DFT results

| formula | space group | method | real part of the dielectric function at 633 nm | absorptive part ε2 of the complex permittivity for 633 nm light |
|---|---|---|---|---|
| Hf2AlGe | P21/m | r2SCAN | 6.4 | 18 |
| S1 Sc1 Se1 | P21 | r2SCAN | 8.2 | 1.1 |
| BaSr2Ga2Ge2 | Immm | r2SCAN | 10 | 13 |
| Al1 Au6 Ba2 Si1 | Immm | r2SCAN | -4.0 | 12 |
| Ba2 In1 Ir2 | C2/c | r2SCAN | 5.9 | 19 |
| G-phase Ti6Ni16Si7 | - | r2SCAN | 0.25 | 24 |
| Au2 Ni2 Y5 | Cmce | r2SCAN | -1.8 | 16 |
| Cu4 Hf1 Ir1 | F-43m | r2SCAN | 4.6 | 18 |